Relaxed structures from a DFT study of atomic N adsorbed on Co(0001), with a full layer of H in fcc hollows

They can include metastable forms and reference structures, such as a clean host or a free molecule. Learned potentials proposed many of the starting structures, and made any amorphous part.

A slab (Co64H16N, net moment 95.9 μB), relaxed in rev-vdW-DF2 with the first 32 atoms held:
81
Lattice="9.8918 0 0 -4.9459 8.5665 0 0 0 24.0936" pbc="T T F"
Co 0 1.428 5.02
Co 2.473 1.428 5.02
Co 4.946 1.428 5.02
Co 7.419 1.428 5.02
Co -1.237 3.569 5.02
Co 1.237 3.569 5.02
Co 3.709 3.569 5.02
Co 6.182 3.569 5.02
Co -2.473 5.711 5.02
Co 0 5.711 5.02
Co 2.473 5.711 5.02
Co 4.946 5.711 5.02
Co -3.709 7.853 5.02
Co -1.237 7.853 5.02
Co 1.237 7.853 5.02
Co 3.709 7.853 5.02
Co 1.237 0.714 7.028
Co 3.709 0.714 7.028
Co 6.182 0.714 7.028
Co 8.656 0.714 7.028
Co 0 2.855 7.028
Co 2.473 2.855 7.028
Co 4.946 2.855 7.028
Co 7.419 2.855 7.028
Co -1.237 4.997 7.028
Co 1.237 4.997 7.028
Co 3.709 4.997 7.028
Co 6.182 4.997 7.028
Co -2.473 7.139 7.028
Co 0 7.139 7.028
Co 2.473 7.139 7.028
Co 4.946 7.139 7.028
Co -0.029 1.41 9.025
Co 2.501 1.411 9.027
Co -1.238 3.571 9.038
Co 1.238 3.603 9.025
Co 3.712 3.571 9.04
Co 6.183 3.569 9.047
Co -2.472 5.711 9.047
Co 4.947 5.711 9.047
Co -3.709 7.849 9.04
Co 1.236 7.853 9.049
Co 4.949 1.43 9.051
Co 7.415 1.429 9.05
Co -0.003 5.714 9.05
Co 2.476 5.714 9.05
Co -1.236 7.849 9.051
Co 3.709 7.848 9.05
H 1.234 2.143 9.948
Co 3.746 0.692 11.026
Co 6.183 0.712 11.037
Co 8.616 0.69 11.026
Co 4.948 2.857 11.026
Co 7.42 2.855 11.024
Co -1.236 4.997 11.024
Co 1.237 5.043 11.026
Co 3.71 4.995 11.025
Co 6.184 4.996 11.025
Co -2.474 7.137 11.026
Co 0.002 7.14 11.037
Co 2.472 7.139 11.036
Co 4.947 7.139 11.025
Co 1.238 0.732 11.183
Co 0.014 2.848 11.181
Co 2.459 2.844 11.183
H 6.18 2.147 11.949
H -2.473 4.283 11.942
H 4.944 4.284 11.945
H -1.242 6.424 11.949
H 3.713 6.423 11.949
H 6.18 6.426 11.945
H 3.755 2.144 11.978
H 8.608 2.144 11.976
H -0.025 4.323 11.976
H 2.493 4.322 11.976
H 1.233 6.447 11.974
H -2.452 8.526 11.978
H 4.921 8.531 11.976
H 0.011 8.56 11.971
H 2.452 8.559 11.974
N 1.232 2.144 12.26

A slab (Co64H16N, net moment 97.9 μB), relaxed in vdW-DF2 with the first 32 atoms held:
81
Lattice="10.2031 0 0 -5.1016 8.8362 0 0 0 24.852" pbc="T T F"
Co 0 1.472 5.178
Co 2.55 1.472 5.178
Co 5.102 1.472 5.178
Co 7.652 1.472 5.178
Co -1.276 3.681 5.178
Co 1.276 3.681 5.178
Co 3.826 3.681 5.178
Co 6.377 3.681 5.178
Co -2.55 5.891 5.178
Co 0 5.891 5.178
Co 2.55 5.891 5.178
Co 5.102 5.891 5.178
Co -3.826 8.1 5.178
Co -1.276 8.1 5.178
Co 1.276 8.1 5.178
Co 3.826 8.1 5.178
Co 1.276 0.736 7.25
Co 3.826 0.736 7.25
Co 6.377 0.736 7.25
Co 8.928 0.736 7.25
Co 0 2.945 7.25
Co 2.55 2.945 7.25
Co 5.102 2.945 7.25
Co 7.652 2.945 7.25
Co -1.276 5.155 7.25
Co 1.276 5.155 7.25
Co 3.826 5.155 7.25
Co 6.377 5.155 7.25
Co -2.55 7.363 7.25
Co 0 7.363 7.25
Co 2.55 7.363 7.25
Co 5.102 7.363 7.25
Co -0.034 1.453 9.309
Co 2.582 1.454 9.312
Co 5.104 1.475 9.338
Co 7.646 1.474 9.337
Co -1.279 3.684 9.323
Co 1.275 3.72 9.309
Co 3.829 3.685 9.325
Co 6.376 3.682 9.33
Co -2.552 5.891 9.33
Co -0.004 5.896 9.337
Co 2.552 5.896 9.337
Co 5.101 5.891 9.33
Co -3.827 8.096 9.325
Co -1.276 8.097 9.338
Co 1.273 8.101 9.337
Co 3.823 8.096 9.337
H 1.277 2.208 10.165
Co 3.867 0.713 11.377
Co 6.376 0.733 11.394
Co 8.883 0.711 11.377
Co 5.105 2.949 11.375
Co 7.647 2.947 11.371
Co -1.28 5.158 11.371
Co 1.275 5.205 11.377
Co 3.828 5.155 11.374
Co 6.376 5.155 11.373
Co -2.552 7.36 11.375
Co 0.002 7.366 11.394
Co 2.547 7.366 11.391
Co 5.101 7.362 11.374
Co 1.277 0.749 11.56
Co 0.005 2.942 11.559
Co 2.541 2.937 11.56
H 3.874 2.22 12.301
H 6.372 2.21 12.272
H 8.873 2.219 12.298
H 5.1 4.422 12.264
H 7.646 4.421 12.259
H -0.036 4.46 12.298
H 2.578 4.456 12.299
H -1.279 6.631 12.272
H 3.824 6.628 12.271
H 6.372 6.626 12.264
H 1.271 6.653 12.303
H -2.536 8.789 12.301
H 0.013 8.828 12.3
H 2.525 8.827 12.303
H 5.081 8.794 12.299
N 1.268 2.213 12.607

A slab (Co64H16N, net moment 101.4 μB), relaxed in RPBE with the first 32 atoms held:
81
Lattice="10.0524 0 0 -5.0262 8.7056 0 0 0 24.4848" pbc="T T F"
Co 0 1.451 5.101
Co 2.513 1.451 5.101
Co 5.027 1.451 5.101
Co 7.539 1.451 5.101
Co -1.257 3.627 5.101
Co 1.257 3.627 5.101
Co 3.77 3.627 5.101
Co 6.282 3.627 5.101
Co -2.513 5.804 5.101
Co 0 5.804 5.101
Co 2.513 5.804 5.101
Co 5.026 5.804 5.101
Co -3.77 7.98 5.101
Co -1.257 7.98 5.101
Co 1.257 7.98 5.101
Co 3.77 7.98 5.101
Co 1.257 0.725 7.142
Co 3.77 0.725 7.142
Co 6.282 0.725 7.142
Co 8.796 0.725 7.142
Co 0 2.901 7.142
Co 2.513 2.901 7.142
Co 5.027 2.901 7.142
Co 7.539 2.901 7.142
Co -1.257 5.079 7.142
Co 1.257 5.079 7.142
Co 3.77 5.079 7.142
Co 6.282 5.079 7.142
Co -2.513 7.255 7.142
Co 0 7.255 7.142
Co 2.513 7.255 7.142
Co 5.027 7.255 7.142
Co -0.031 1.437 9.177
Co 2.536 1.437 9.179
Co 5.028 1.455 9.201
Co 7.53 1.454 9.201
Co -1.264 3.632 9.189
Co 3.77 3.632 9.19
Co 6.278 3.63 9.198
Co 1.253 3.66 9.177
Co -2.518 5.806 9.198
Co -0.008 5.81 9.201
Co 2.513 5.81 9.202
Co 5.023 5.806 9.201
Co -3.774 7.977 9.19
Co -1.259 7.977 9.201
Co 1.252 7.983 9.202
Co 3.764 7.977 9.202
H 1.257 2.177 10.125
Co 3.803 0.706 11.206
Co 6.278 0.725 11.227
Co 8.752 0.705 11.207
Co 5.022 2.906 11.21
Co 7.532 2.906 11.207
Co -1.264 5.082 11.207
Co 1.252 5.126 11.207
Co 3.764 5.08 11.21
Co 6.278 5.081 11.21
Co -2.519 7.257 11.21
Co -0.002 7.259 11.227
Co 2.505 7.26 11.224
Co 5.022 7.258 11.21
Co 1.252 0.757 11.37
Co 0.016 2.893 11.368
Co 2.483 2.889 11.37
H 3.8 2.189 12.141
H 6.274 2.183 12.119
H 8.749 2.188 12.138
H -0.033 4.388 12.138
H 2.53 4.379 12.144
H 5.019 4.357 12.113
H 7.532 4.357 12.108
H -1.267 6.533 12.119
H 3.765 6.532 12.118
H 6.275 6.533 12.113
H 1.251 6.554 12.145
H -2.509 8.672 12.141
H 0.009 8.7 12.141
H 2.488 8.698 12.145
H 5.011 8.678 12.144
N 1.244 2.183 12.453

A slab (Co64H16N, net moment 96.6 μB), relaxed in rev-vdW-DF2 with the first 32 atoms held:
81
Lattice="9.8918 0 0 -4.9459 8.5665 0 0 0 24.0936" pbc="T T F"
Co 0 1.428 5.02
Co 2.473 1.428 5.02
Co 4.946 1.428 5.02
Co 7.419 1.428 5.02
Co -1.237 3.569 5.02
Co 1.237 3.569 5.02
Co 3.709 3.569 5.02
Co 6.182 3.569 5.02
Co -2.473 5.711 5.02
Co 0 5.711 5.02
Co 2.473 5.711 5.02
Co 4.946 5.711 5.02
Co -3.709 7.853 5.02
Co -1.237 7.853 5.02
Co 1.237 7.853 5.02
Co 3.709 7.853 5.02
Co 1.237 0.714 7.028
Co 3.709 0.714 7.028
Co 6.182 0.714 7.028
Co 8.656 0.714 7.028
Co 0 2.855 7.028
Co 2.473 2.855 7.028
Co 4.946 2.855 7.028
Co 7.419 2.855 7.028
Co -1.237 4.997 7.028
Co 1.237 4.997 7.028
Co 3.709 4.997 7.028
Co 6.182 4.997 7.028
Co -2.473 7.139 7.028
Co 0 7.139 7.028
Co 2.473 7.139 7.028
Co 4.946 7.139 7.028
Co 0.002 1.426 9.032
Co 2.474 1.424 9.05
Co 4.945 1.426 9.032
Co 7.42 1.428 9.042
Co -1.235 3.569 9.043
Co 1.235 3.569 9.045
Co 3.711 3.568 9.046
Co 6.184 3.569 9.043
Co -2.471 5.712 9.032
Co -0.002 5.71 9.045
Co 2.473 5.712 9.046
Co 4.949 5.709 9.044
Co -3.706 7.853 9.05
Co 1.236 7.855 9.046
Co 3.71 7.854 9.045
Co -1.238 7.853 9.051
Co 6.186 0.718 11.015
Co 8.652 0.716 11.013
Co -0.003 2.858 11.013
Co 2.474 2.888 11.016
Co 4.95 2.856 11.014
Co 7.42 2.853 11.021
Co -1.236 4.992 11.014
Co 1.238 4.999 11.034
Co 3.708 4.999 11.029
Co 6.183 4.994 11.015
Co 0.027 7.122 11.016
Co 2.472 7.137 11.034
Co 4.92 7.122 11.015
Co 1.246 0.709 11.111
Co 3.7 0.707 11.111
Co -2.473 7.151 11.112
H 7.415 0.006 11.942
H 6.183 2.143 11.941
H 8.652 2.143 11.938
H -0.008 4.281 11.943
H 4.948 4.28 11.941
H 7.416 4.279 11.936
H 4.966 0.016 11.95
H 9.869 0.016 11.95
H 1.21 2.155 11.95
H 3.729 2.152 11.95
H 2.468 4.295 11.965
H -1.243 6.398 11.95
H 1.239 6.423 11.965
H 3.697 6.421 11.963
H 6.183 6.403 11.952
N 2.471 0.003 12.256
H 2.468 0.004 13.281

A slab (Co64H16N, net moment 98.6 μB), relaxed in vdW-DF2 with the first 32 atoms held:
81
Lattice="10.2031 0 0 -5.1016 8.8362 0 0 0 24.852" pbc="T T F"
Co 0 1.472 5.178
Co 2.55 1.472 5.178
Co 5.102 1.472 5.178
Co 7.652 1.472 5.178
Co -1.276 3.681 5.178
Co 1.276 3.681 5.178
Co 3.826 3.681 5.178
Co 6.377 3.681 5.178
Co -2.55 5.891 5.178
Co 0 5.891 5.178
Co 2.55 5.891 5.178
Co 5.102 5.891 5.178
Co -3.826 8.1 5.178
Co -1.276 8.1 5.178
Co 1.276 8.1 5.178
Co 3.826 8.1 5.178
Co 1.276 0.736 7.25
Co 3.826 0.736 7.25
Co 6.377 0.736 7.25
Co 8.928 0.736 7.25
Co 0 2.945 7.25
Co 2.55 2.945 7.25
Co 5.102 2.945 7.25
Co 7.652 2.945 7.25
Co -1.276 5.155 7.25
Co 1.276 5.155 7.25
Co 3.826 5.155 7.25
Co 6.377 5.155 7.25
Co -2.55 7.363 7.25
Co 0 7.363 7.25
Co 2.55 7.363 7.25
Co 5.102 7.363 7.25
Co 0.003 1.471 9.315
Co 2.551 1.468 9.337
Co 5.097 1.47 9.316
Co 7.652 1.474 9.326
Co -1.277 3.682 9.326
Co 1.272 3.683 9.331
Co 3.828 3.682 9.33
Co 6.378 3.681 9.326
Co -2.551 5.896 9.316
Co -0.003 5.89 9.332
Co 2.549 5.892 9.332
Co 5.102 5.889 9.331
Co -3.822 8.102 9.337
Co -1.281 8.103 9.34
Co 1.275 8.103 9.332
Co 3.824 8.102 9.331
Co 6.378 0.741 11.365
Co 8.922 0.74 11.363
Co -0.006 2.948 11.363
Co 5.105 2.946 11.365
Co 7.652 2.946 11.371
Co 2.55 2.981 11.364
Co -1.279 5.151 11.364
Co 1.277 5.157 11.389
Co 3.821 5.157 11.384
Co 6.378 5.151 11.365
Co 0.028 7.347 11.365
Co 5.07 7.346 11.364
Co 2.549 7.36 11.389
Co 1.276 0.736 11.482
Co 3.821 0.734 11.484
Co -2.552 7.369 11.483
H 5.124 0.019 12.278
H 7.647 0.007 12.26
H 10.172 0.018 12.275
H 1.244 2.227 12.275
H 3.847 2.225 12.277
H 6.378 2.214 12.259
H 8.92 2.213 12.256
H -0.009 4.42 12.26
H 2.545 4.433 12.289
H 5.102 4.418 12.259
H 7.648 4.415 12.259
H -1.281 6.598 12.278
H 1.279 6.625 12.29
H 3.81 6.625 12.289
H 6.374 6.601 12.277
N 2.545 0.003 12.624
H 2.542 0.005 13.645

A slab (Co64H16N, net moment 102.1 μB), relaxed in RPBE with the first 32 atoms held:
81
Lattice="10.0524 0 0 -5.0262 8.7056 0 0 0 24.4848" pbc="T T F"
Co 0 1.451 5.101
Co 2.513 1.451 5.101
Co 5.027 1.451 5.101
Co 7.539 1.451 5.101
Co -1.257 3.627 5.101
Co 1.257 3.627 5.101
Co 3.77 3.627 5.101
Co 6.282 3.627 5.101
Co -2.513 5.804 5.101
Co 0 5.804 5.101
Co 2.513 5.804 5.101
Co 5.026 5.804 5.101
Co -3.77 7.98 5.101
Co -1.257 7.98 5.101
Co 1.257 7.98 5.101
Co 3.77 7.98 5.101
Co 1.257 0.725 7.142
Co 3.77 0.725 7.142
Co 6.282 0.725 7.142
Co 8.796 0.725 7.142
Co 0 2.901 7.142
Co 2.513 2.901 7.142
Co 5.027 2.901 7.142
Co 7.539 2.901 7.142
Co -1.257 5.079 7.142
Co 1.257 5.079 7.142
Co 3.77 5.079 7.142
Co 6.282 5.079 7.142
Co -2.513 7.255 7.142
Co 0 7.255 7.142
Co 2.513 7.255 7.142
Co 5.027 7.255 7.142
Co -0.001 1.452 9.184
Co 2.509 1.45 9.203
Co 5.019 1.452 9.185
Co 7.535 1.454 9.193
Co -1.261 3.629 9.193
Co 1.25 3.63 9.197
Co 3.768 3.63 9.198
Co 6.28 3.629 9.195
Co -2.517 5.81 9.185
Co -0.006 5.804 9.198
Co 2.508 5.806 9.199
Co 5.023 5.804 9.198
Co -3.771 7.984 9.203
Co -1.264 7.984 9.205
Co 1.253 7.985 9.198
Co 3.764 7.984 9.198
Co 6.28 0.731 11.199
Co 8.786 0.732 11.197
Co -0.01 2.907 11.197
Co 2.509 2.936 11.197
Co 5.024 2.906 11.2
Co 7.534 2.905 11.205
Co -1.263 5.078 11.198
Co 1.253 5.082 11.222
Co 3.76 5.083 11.218
Co 6.278 5.078 11.2
Co 0.022 7.242 11.197
Co 4.994 7.241 11.197
Co 2.508 7.255 11.222
Co 1.264 0.721 11.303
Co 3.751 0.722 11.303
Co -2.519 7.273 11.303
H 5.037 0.025 12.12
H 7.531 0.009 12.11
H 10.028 0.024 12.117
H 1.223 2.186 12.117
H 3.787 2.184 12.122
H 6.28 2.183 12.106
H 8.785 2.183 12.104
H -0.012 4.356 12.11
H 2.506 4.367 12.134
H 5.024 4.354 12.11
H 7.532 4.351 12.106
H -1.273 6.508 12.12
H 1.257 6.529 12.133
H 3.754 6.528 12.134
H 6.285 6.51 12.122
N 2.504 0.005 12.452
H 2.502 0.006 13.475
